We ran HISS on a W substitutional (W_{C}) in C (carbon) [#227] (net magnetization 1 μB (q = -1), 0 μB (q = -2), metastable geometry for q = -1) and found that its generalised configuration coordinate offset ΔQ between the -1 and -2 charge states is 1.71 amu^½ Å and its maximum atomic displacement between charge states -1 and -2 is 0.12 Å. We ran HSE06 on a Mg-for-Si substitution adjacent to an O monovacancy (Mg_{Si}–V_{O}) in alpha-quartz silica [#154] (N↑ − N↓ equivalent to 1 μB at q = +1 and 0 μB at q = 0) and found that its generalised configuration coordinate offset ΔQ between the +1 and 0 charge states is 2.49 amu^½ Å and its maximum atomic displacement between charge states +1 and 0 is 0.25 Å. When a Ru-for-Si substitution (Ru_{Si}) in 3C-silicon carbide [#216] (N↑ − N↓ equivalent to 1 μB at q = +1 and 0 μB at q = 0) is calculated with HSE06, the generalised configuration coordinate offset ΔQ between the +1 and 0 charge states is 0.48 amu^½ Å and the maximum atomic displacement between charge states +1 and 0 is 0.03 Å. We ran HSE06 on a Mg-for-Zn substitution adjacent to an In monovacancy (Mg_{Zn}–V_{In}) in InGaZnO4 (IGZO) [#10] (ordered cation arrangement, at the In site with 6 O nearest neighbours, mean distance 2.19 Å, net magnetization 1 μB in charge state -2 and 0 μB in charge state -3) (remark: the same atoms are lower as another defect; the pair isn't bound at some charges) and found that its generalised configuration coordinate offset ΔQ between the -2 and -3 charge states is 2.91 amu^½ Å and its maximum atomic displacement between charge states -2 and -3 is 0.16 Å. We ran HISS on a Bi substitutional adjacent to a C substitutional (Bi_{Si}–C_{Si}) in silicon-I (N↑ − N↓ equivalent to 1 μB at q = 0 and 0 μB at q = -1) and found that its generalised configuration coordinate offset ΔQ between the 0 and -1 charge states is 1.19 amu^½ Å and its maximum atomic displacement between charge states 0 and -1 is 0.20 Å. We ran HISS on a S-for-O substitution adjacent to H at an interstitial site (S_{O}–H_{i}) in m-hafnium oxide (O site type: 3 × Hf at mean 2.08 Å, spin polarization 0 μB at q = +3 and 1 μB at q = +2) (remark: it has rearranged away from the named sites; one charge is never the lowest (negative U)) and found that its generalised configuration coordinate offset ΔQ between the +3 and +2 charge states is 3.93 amu^½ Å and its maximum atomic displacement between charge states +3 and +2 is 0.45 Å. We ran DD-r2SCAN on Fe on Ti's site in rutile TiO2 [P42/mnm] (net spin 5 μB at charge -1 and 4 μB at charge -2) (remark: depends on the cell's size) and found that its generalised configuration coordinate offset ΔQ between the -1 and -2 charge states is 2.18 amu^½ Å and its maximum atomic displacement between charge states -1 and -2 is 0.10 Å. We ran HSE06 on interstitial Zn near the interface of amorphous SiO2 on amorphous InGaZnO4 (model 2) (0.7 Å inside a-SiO2 from interface 1, O coordination number 4 (q = +2) and 4 (q = 0)) (remark: one site in one model; one charge is only metastable; includes a wider rearrangement of the stack; this method missed its lab check; includes rebonding) and found that its mass-weighted structural difference between the equilibrium geometries in charge states +2 and 0 is 22.5 amu^½ Å. We ran HSE06 on a La-for-Zr substitution adjacent to an O monovacancy (La_{Zr}–V_{O}) in ordered Hf0.5Zr0.5O2 [#7] (at an O site coordinated by 1 Hf and 2 Zr (mean distance 2.11 Å), magnetic moment 0 μB in charge state +1 and 1 μB in charge state 0) and found that its generalised configuration coordinate offset ΔQ between the +1 and 0 charge states is 2.90 amu^½ Å and its maximum atomic displacement between charge states +1 and 0 is 0.28 Å. We ran DD-r2SCAN on a Ge-for-Si substitution adjacent to a P-for-Si substitution (Ge_{Si}–P_{Si}) in β-silicon nitride (N↑ − N↓ equivalent to 1 μB at q = -2 and 0 μB at q = -3) (remark: it has rearranged away from the named sites; one charge is never the lowest (negative U); the pair isn't bound at some charges) and found that its generalised configuration coordinate offset ΔQ between the -2 and -3 charge states is 2.20 amu^½ Å and its maximum atomic displacement between charge states -2 and -3 is 0.27 Å. We ran HSE06 on interstitial In near the interface of amorphous HfO2 on amorphous InGaZn4O7 (2.7 Å into the amorphous HfO2 from interface 1, bonded to 5 O at charge +3, bonded to 2 Hf + 3 O at charge +1) (remark: one site in one model; one charge is only metastable; not converged with the cell's size; this method missed its lab check; includes rebonding) and found that its mass-weighted structural difference between the equilibrium geometries in charge states +3 and +1 is 27.6 amu^½ Å. We ran HSE06 on a Mg-for-Ga substitution adjacent to a Ga monovacancy (Mg_{Ga}–V_{Ga}) in wurtzite gallium nitride (net magnetization 2 μB (q = 0), 3 μB (q = -1), metastable geometry for q = 0) (remark: may be a broken-symmetry spin state; the spin is unsure) and found that its generalised configuration coordinate offset ΔQ between the 0 and -1 charge states is 1.74 amu^½ Å and its maximum atomic displacement between charge states 0 and -1 is 0.17 Å.